Compound & Space group & Functional & Result \\
\hline
Ba$_2$Mg$_3$Si$_4$ & C2/m & DFT-r2SCAN & mean atoms-in-molecules (AIM) charge on Ba 1.17 e; mean atoms-in-molecules (AIM) charge on Mg 1.48 e; mean atoms-in-molecules (AIM) charge on Si -1.70 e \\
Ba2GaBiO & P21/m & r²SCAN+rVV10 & mean atoms-in-molecules (AIM) charge on Ba 1.34 e; mean atoms-in-molecules (AIM) charge on Ga 0.07 e; mean atoms-in-molecules (AIM) charge on Bi -1.35 e; mean atoms-in-molecules (AIM) charge on O -1.40 e \\
Sc$_3$Co$_2$In & P4/mmm & DFT-r2SCAN & mean atoms-in-molecules (AIM) charge on Sc 1.41 e; mean atoms-in-molecules (AIM) charge on Co -1.57 e; mean atoms-in-molecules (AIM) charge on In -1.11 e \\
CaMnC & P4/nmm & r²SCAN+rVV10 & mean atoms-in-molecules (AIM) charge on Ca 1.14 e; mean atoms-in-molecules (AIM) charge on Mn 0.75 e; mean atoms-in-molecules (AIM) charge on C -1.69 e \\
SrCa$_2$Mg & P4/mmm & DFT-r2SCAN & mean atoms-in-molecules (AIM) charge on Sr 0.82 e; mean atoms-in-molecules (AIM) charge on Ca 0.53 e; mean atoms-in-molecules (AIM) charge on Mg -1.89 e \\
Zn$_2$InAs$_2$ & P$\bar{3}$m1 & DFT-r2SCAN & mean atoms-in-molecules (AIM) charge on Zn 0.54 e; mean atoms-in-molecules (AIM) charge on In 0.76 e; mean atoms-in-molecules (AIM) charge on As -0.92 e \\
MnSbSe$_2$ & P2$_1$/m & r²SCAN+rVV10 & mean atoms-in-molecules (AIM) charge on Mn 1.16 e; mean atoms-in-molecules (AIM) charge on Sb 0.37 e; mean atoms-in-molecules (AIM) charge on Se -0.76 e \\
V$_5$Rh$_4$Pt & P4/mmm & DFT-r2SCAN & mean atoms-in-molecules (AIM) charge on V 1.05 e; mean atoms-in-molecules (AIM) charge on Rh -1.03 e; mean atoms-in-molecules (AIM) charge on Pt -1.11 e \\
K$_2$GaF$_5$ & C2/m & DFT-r2SCAN & mean atoms-in-molecules (AIM) charge on K 0.90 e; mean atoms-in-molecules (AIM) charge on Ga 2.19 e; mean atoms-in-molecules (AIM) charge on F -0.80 e \\
La$_2$Ge$_3$ & P$\bar{1}$ & DFT-r2SCAN & mean atoms-in-molecules (AIM) charge on La 1.42 e; mean atoms-in-molecules (AIM) charge on Ge -0.95 e \\
CoNi5Ga6 & Immm & DFT-r2SCAN & mean atoms-in-molecules (AIM) charge on Co -0.21 e; mean atoms-in-molecules (AIM) charge on Ni -0.36 e; mean atoms-in-molecules (AIM) charge on Ga 0.33 e \\
FrLiMgSe$_2$ & I$\bar{4}$m2 & r²SCAN+rVV10 & mean atoms-in-molecules (AIM) charge on Fr 0.80 e; mean atoms-in-molecules (AIM) charge on Li 0.87 e; mean atoms-in-molecules (AIM) charge on Mg 1.64 e; mean atoms-in-molecules (AIM) charge on Se -1.65 e \\
AgGa2 & P4/mmm & DFT-r2SCAN & mean atoms-in-molecules (AIM) charge on Ag -0.28 e; mean atoms-in-molecules (AIM) charge on Ga 0.14 e \\
V$_2$Mn$_3$Si & Cmmm & DFT-r2SCAN & mean atoms-in-molecules (AIM) charge on V 0.65 e; mean atoms-in-molecules (AIM) charge on Mn -0.14 e; mean atoms-in-molecules (AIM) charge on Si -0.86 e \\
RuRhIn$_2$ & Fm$\bar{3}$m & DFT-r2SCAN & mean atoms-in-molecules (AIM) charge on Ru -0.59 e; mean atoms-in-molecules (AIM) charge on Rh -0.71 e; mean atoms-in-molecules (AIM) charge on In 0.65 e \\
SrMg$_2$Al$_9$ & R$\bar{3}$m & DFT-r2SCAN & mean atoms-in-molecules (AIM) charge on Sr 1.25 e; mean atoms-in-molecules (AIM) charge on Mg 1.52 e; mean atoms-in-molecules (AIM) charge on Al -0.48 e \\
Pd9Sn2Te & P4/mmm & DFT-r2SCAN & mean atoms-in-molecules (AIM) charge on Pd -0.23 e; mean atoms-in-molecules (AIM) charge on Sn 0.87 e; mean atoms-in-molecules (AIM) charge on Te 0.28 e \\
Ta$_3$Nb$_4$Ni$_6$ & R$\bar{3}$m & DFT-r2SCAN & mean atoms-in-molecules (AIM) charge on Ta 0.56 e; mean atoms-in-molecules (AIM) charge on Nb 0.71 e; mean atoms-in-molecules (AIM) charge on Ni -0.75 e \\
FeIr$_2$Pt & I$\bar{4}$m2 & DFT-r2SCAN & mean atoms-in-molecules (AIM) charge on Fe 0.91 e; mean atoms-in-molecules (AIM) charge on Ir -0.24 e; mean atoms-in-molecules (AIM) charge on Pt -0.44 e \\
Ce$_2$InBr$_8$ & C2/m & r²SCAN+U & mean atoms-in-molecules (AIM) charge on Ce 2.00 e; mean atoms-in-molecules (AIM) charge on In 1.20 e; mean atoms-in-molecules (AIM) charge on Br -0.65 e \\
HfCu8Au3 & R3m & DFT-r2SCAN & mean atoms-in-molecules (AIM) charge on Hf 1.79 e; mean atoms-in-molecules (AIM) charge on Cu -0.04 e; mean atoms-in-molecules (AIM) charge on Au -0.50 e \\
Ag$_2$HfSn & P4/mmm & DFT-r2SCAN & mean atoms-in-molecules (AIM) charge on Ag -0.44 e; mean atoms-in-molecules (AIM) charge on Hf 1.45 e; mean atoms-in-molecules (AIM) charge on Sn -0.58 e \\
La$_3$SnTe$_2$ & C2/c & r²SCAN+rVV10 & mean atoms-in-molecules (AIM) charge on La 1.53 e; mean atoms-in-molecules (AIM) charge on Sn -1.80 e; mean atoms-in-molecules (AIM) charge on Te -1.39 e \\
Cs2ZnPdF6 & Fm-3m & DFT-r2SCAN & mean atoms-in-molecules (AIM) charge on Cs 0.92 e; mean atoms-in-molecules (AIM) charge on Zn 1.52 e; mean atoms-in-molecules (AIM) charge on Pd 1.29 e; mean atoms-in-molecules (AIM) charge on F -0.78 e \\